* a-InGaZnO (In:Ga:Zn = 2:1:1), Ga atom (with a share of the trapped electrons; neighbours O at 1.86 and 1.90 Å; H at 1.99 Å; nearest metal Ga at 2.48 Å; 1.99 Å from the defect) at an O vacancy holding one H (charge -1; as H on metal; the missing O was bonded to 1 In, 1 Ga and 1 Zn; nearest metals Zn at 1.9 Å, In at 2.2 Å, Ga at 2.4 Å, Ga at 3.0 Å and Ga at 3.4 Å): HSE06 on r2SCAN geometries (remark: such values missed their lab check; a learned potential made the glass; metals trap two of the electrons, and in HSE06 such forms are almost never as stable as charge +1; includes a lasting rearrangement of the glass) ⁷¹Ga quadrupolar coupling constant C_Q 40.1 MHz, EFG asymmetry parameter η 0.80
* non-crystalline Ga2O3, Ga atom (with a share of the trapped electrons; neighbours O at 1.93, 1.96 and 2.09 Å; nearest metal Ga at 2.57 Å; 3.83 Å from the defect) at an O vacancy holding one H (charge -1; as H on metal; the missing O was bonded to 3 Ga; nearest metals Ga at 1.8 Å, Ga at 1.9 Å, Ga at 2.4 Å, Ga at 3.3 Å and Ga at 3.6 Å): LAK on r2SCAN geometries (remark: such values missed their lab check; a learned potential made the glass; metals trap two of the electrons, and in HSE06 such forms are almost never as stable as charge +1) ⁷¹Ga quadrupolar coupling constant C_Q -31.5 MHz, EFG asymmetry parameter η 0.54
* amorphous InGaZnO4 of low density (5.53 g/cm³), Ga atom (bonded to 4 O at 1.77 to 1.92 Å), defect-free, quenched sample 2: LAK on r2SCAN geometries (remark: such values missed their lab check; a learned potential made the glass) ⁷¹Ga quadrupolar coupling constant C_Q 21.2 MHz
* amorphous Ga-Zn oxide (Ga:Zn = 5:1), Ga atom (bonded to 5 O; 3.78 Å from the defect) at interstitial H (charge -1; as H on metal; nearest metals Ga at 1.5 Å, Ga at 1.8 Å, Ga at 3.0 Å, Ga at 3.1 Å and Ga at 3.2 Å): HSE06 on r2SCAN geometries (remark: such values missed their lab check; a learned potential made the glass; usually not the lowest form at this charge) ⁷¹Ga quadrupolar coupling constant C_Q 8.9 MHz
* a-InGaZnO (In:Ga:Zn = 2:2:1), Ga atom (bonded to 4 O; 3.86 Å from the defect) at interstitial H (charge -1; as H on metal; nearest metals Ga at 1.8 Å, Zn at 1.9 Å, In at 2.0 Å, Ga at 3.3 Å and Zn at 3.7 Å): r²SCAN (remark: such values missed their lab check; a learned potential made the glass; usually not the lowest form at this charge) ⁷¹Ga quadrupolar coupling constant C_Q 17.9 MHz, EFG asymmetry parameter η 0.22
* amorphous Ga-Zn oxide (Ga:Zn = 1:1), Ga atom (bonded to 4 O; 2.57 Å from the defect) at an O vacancy holding two H (charge +2; as one H on metal and a hydroxyl; the missing O was bonded to 2 Ga and 1 Zn; nearest metals Ga at 1.7 Å, Ga at 2.1 Å, Zn at 2.2 Å, Zn at 3.3 Å and Zn at 3.5 Å): HSE06 on r2SCAN geometries (remark: such values missed their lab check; a learned potential made the glass) ⁷¹Ga quadrupolar coupling constant C_Q -16.9 MHz
* a-InGaZnO (In:Ga:Zn = 1:3:6), Ga atom (bonded to 4 O; 3.66 Å from the defect) at an O vacancy holding one H (charge -1; as H on metal; the missing O was bonded to 2 Ga and 2 Zn; nearest metals Ga at 1.8 Å, Ga at 2.2 Å, Zn at 2.4 Å, Zn at 2.6 Å and Zn at 2.9 Å): r²SCAN (remark: such values missed their lab check; a learned potential made the glass; metals trap two of the electrons, and in HSE06 such forms are almost never as stable as charge +1) ⁷¹Ga quadrupolar coupling constant C_Q 13.5 MHz, EFG asymmetry parameter η 0.42
* amorphous Ga-Zn-O with Ga:Zn = 2:1, Ga atom (bonded to 4 O at 1.80 to 1.87 Å), defect-free, melt-quenched sample 2: LAK on r2SCAN geometries (remark: such values missed their lab check; a learned potential made the glass) ⁷¹Ga quadrupolar coupling constant C_Q -14.9 MHz
* a-InGaZnO (In:Ga:Zn = 5:1:3), Ga atom (bonded to 5 O at 1.86 to 2.09 Å), defect-free, melt-quenched sample 3: HSE06 on r2SCAN geometries (remark: such values missed their lab check; a learned potential made the glass) ⁷¹Ga quadrupolar coupling constant C_Q -25.7 MHz
* a-InGaZnO (In:Ga:Zn = 1:3:2), Ga atom (bonded to 5 O; 3.97 Å from the defect) at an O vacancy (charge +2; the missing O was bonded to 2 In and 1 Zn; nearest metals In at 2.2 Å, In at 2.5 Å, Zn at 2.7 Å, Ga at 3.4 Å and Ga at 3.5 Å): r²SCAN (remark: such values missed their lab check; a learned potential made the glass; includes a lasting rearrangement of the glass) ⁷¹Ga quadrupolar coupling constant C_Q -11.9 MHz, EFG asymmetry parameter η 0.56
* a-InGaZnO (In:Ga:Zn = 1:1:4), Ga atom (with a share of the trapped electrons; neighbours O at 1.98, 2.04, 2.06 and 2.09 Å; nearest metal Zn at 2.57 Å; 1.59 Å from the defect) at an O vacancy (charge 0; the missing O was bonded to 1 In, 1 Ga and 2 Zn; nearest metals Ga at 1.6 Å, Zn at 1.7 Å, In at 2.4 Å, Zn at 2.6 Å and Zn at 3.3 Å): r²SCAN (remark: such values missed their lab check; a learned potential made the glass) ⁷¹Ga quadrupolar coupling constant C_Q 22.7 MHz, EFG asymmetry parameter η 0.34
* amorphous In-Ga-Zn oxide (In:Ga:Zn = 1:1:2), Ga atom (bonded to 4 O; 2.87 Å from the defect) at an O vacancy holding one H (charge -1; as H on metal; the missing O was bonded to 1 In, 1 Ga and 2 Zn; nearest metals Zn at 1.9 Å, Zn at 1.9 Å, In at 2.5 Å, Ga at 2.9 Å and In at 3.4 Å): HSE06 on r2SCAN geometries (remark: such values missed their lab check; a learned potential made the glass; it may ionize in a larger cell; metals trap two of the electrons, and in HSE06 such forms are almost never as stable as charge +1; includes a lasting rearrangement of the glass) ⁷¹Ga quadrupolar coupling constant C_Q 33.8 MHz
* amorphous In-Ga-O with In:Ga = 3:1, Ga atom (neighbours O at 1.80, 1.83 and 1.85 Å; H at 1.69 Å; nearest metal Ga at 3.11 Å; 1.69 Å from the defect) at an O vacancy holding one H (charge +1; as H on metal; the missing O was bonded to 2 In and 2 Ga; nearest metals Ga at 2.0 Å, In at 2.1 Å, Ga at 2.3 Å, In at 2.7 Å and Ga at 3.3 Å): r²SCAN (remark: such values missed their lab check; a learned potential made the glass; the sign means little, as η is near 1) ⁷¹Ga quadrupolar coupling constant C_Q -18.3 MHz, EFG asymmetry parameter η 0.93
* amorphous In-Ga-Zn oxide (In:Ga:Zn = 5:1:6), Ga atom (bonded to 5 O; 4.00 Å from the defect) at an O vacancy holding two H (charge +2; as one H on metal and a hydroxyl; the missing O was bonded to 1 In and 3 Zn; nearest metals Zn at 1.8 Å, In at 2.0 Å, Zn at 2.4 Å, Zn at 2.4 Å and In at 3.6 Å): HSE06 on r2SCAN geometries (remark: such values missed their lab check; a learned potential made the glass; includes a lasting rearrangement of the glass) ⁷¹Ga quadrupolar coupling constant C_Q -17.8 MHz
* amorphous In-Ga-Zn oxide (In:Ga:Zn = 3:1:2), Ga atom (bonded to 5 O; 2.38 Å from the defect) at an O vacancy (charge 0; the missing O was bonded to 2 In and 1 Ga; nearest metals In at 1.7 Å, In at 2.3 Å, Ga at 2.4 Å, Ga at 3.1 Å and Zn at 3.5 Å): HSE06 on r2SCAN geometries (remark: such values missed their lab check; a learned potential made the glass; it may ionize in a larger cell) ⁷¹Ga quadrupolar coupling constant C_Q 20.9 MHz
* a-InGaZnO (In:Ga:Zn = 1:4:1), Ga atom (with a share of the trapped electrons; neighbours O at 1.86 and 1.94 Å; H at 2.15 Å; nearest metal Zn at 2.40 Å; 2.15 Å from the defect) at an O vacancy holding one H (charge -1; as H on metal; the missing O was bonded to 3 Ga; nearest metals Ga at 1.8 Å, Ga at 2.2 Å, Ga at 2.4 Å, Ga at 2.8 Å and Zn at 3.2 Å): HSE06 on r2SCAN geometries (remark: such values missed their lab check; a learned potential made the glass; it may ionize in a larger cell; metals trap two of the electrons, and in HSE06 such forms are almost never as stable as charge +1; the sign means little, as η is near 1) ⁷¹Ga quadrupolar coupling constant C_Q 45.0 MHz, EFG asymmetry parameter η 0.95